Simulation summary

When the (0 1 0) facet of zirconium diarsenide [No. 62] (slab thickness = 5.5 Å) is calculated with DFT-LDA, the average nearest-neighbor distance is 2.672 Å, the slab thickness between the outermost nuclei is 4.084 Å and the smallest interatomic separation is 2.600 Å.
We ran HSE06@PBE on the (010) surface of HfZrO4 [P21/m] (7.2 Å film) and found that its VBM depth below vacuum is 7.2 eV.
When ordered AsSbSe1.5Te1.5 [No. 2] is calculated with PBE+D3(BJ), the mean atomic volume is 27 Å3/atom.
Experiment gives SiO2 (quartz, P3121) a mean surface energy of 0.78 J/m² (powder). We ran SevenNet-l3i5+D3(BJ) (machine-learned potential) on the (0001) facet of alpha-quartz silicon dioxide (slab thickness = 5.5 Å) and found that its γ_surf is 2.4 J m-2.
When TiHfCN [R3m] is calculated with PW91, the average DOS within approximately ±0.4 eV of the Fermi level is 0.292 states/eV per atom.
When an atomically thin sheet of Sb2Se2Te [No. 166] (1-layer) is calculated with HSE06 hybrid DFT, the VBM depth below vacuum is 5.7 eV.
When BrMo2S7Zr2 [No. 156] (pair in the middle configuration) is calculated with PBE+D3(BJ), the pair binding energy (negative = bound) is 1.167 eV.
We ran DFT (PBEsol) on the (11-20) facet of ordered Ga0.5Al0.5Sb [No. 160] (slab thickness = 13.2 Å) and found that its electron affinity χ is 4.1 eV.
We ran r2SCAN meta-GGA on a neutral Se antisite on the Bi site (Se(Bi)) in BiNa3Se4 [No. 217] (vs. pure elements, 32 atoms/cell) and found that its formation energy is 1.3 eV.
We ran r2SCAN+D3(BJ) on a neutral missing Te atom (v(Te)) (next to 3 Ti) in MoSe2Te2Ti [No. 156] (24-atom supercell) and found that its mean outward NN displacement Δr around the defect is 0.292 Å and its max. displacement of host atoms is 0.997 Å.
When the (11-20) facet of L11 PdPt (slab thickness = 7.0 Å) is calculated with DFT-LDA, the average DOS within approximately ±0.2 eV of the Fermi level is 1.948 states/eV per atom.
When CoFe2Pt [No. 47] is calculated with DFT (PBE), the magnetic moment is 1.8 μ_B/atom.